DFT results

Within rev-vdW-DF2, SiH3CH3 adsorbed on Si/Ti-terminated C54-TiSi2(131) (axes a < b < c) (remark: this method missed its lab check) is found to have an adsorption energy (negative if bound) of -1.18 eV and a formation energy (against CH4(g), SiH4(g) and H2(g)) of -0.93 eV.

H elimination from adsorbed Si3H8 to adsorbed SiH3SiH2SiH2 on Si-terminated RhSi(011) (MnP-type, lattice axes b < a < c) carrying 10.1 F/nm² (1.58 nm² surface supercell) was studied in RPBE//rev-vdW-DF2 (remark: the surface itself rearranges; the layer rearranges into a lower form than its reference; the layer has a lower arrangement that the search missed; counts from the reactant's rearranged layer; may include a further rebuilding of the surface; a lower path, on which other bonds change too, may exist; the barrier may be too low, as DFT didn't follow the whole path; DFT didn't follow the whole path; the reactant is unbound in this method, so this means little), where its activation barrier from the adsorbed reactant equals 0.47 eV.